| Formula | Space group | Case | Functional | Remark | Result | experiment |
|---|---|---|---|---|---|---|
| AlGaNAs | P3m1 | S substitutional on As (SAs), 11.1% S | r²SCAN | - | mean density of states in a window of roughly ±0.4 eV centred on EF 0.073 states/eV per atom | - |
| SnO₂ (tin oxide) | P3₂21 | (0001) surface, 6.3 Å film | GGA-PBEsol | - | electron affinity (EA) 6.39 eV | SnO2 (P42/mnm): electron affinity = 4.9 eV |
| RuGeO₄ | Cmmm | (010) surface, 12.7 Å film | r²SCAN | doubtful: it includes the strain energy of another functional's geometry | surface energy γ 1.48 J m⁻² | - |
| ordered Ta₀.₅Nb₀.₅ | Pm3̄m | - | SevenNet-l3i5 (machine-learned potential) | - | Hill shear modulus 10.43 GPa; modulus of elasticity (Hill average) 30.73 GPa; C11 230.6 GPa; C12 161.9 GPa; C44 3.29 GPa; Voigt-Reuss-Hill Poisson ratio ν_VRH 0.472 | - |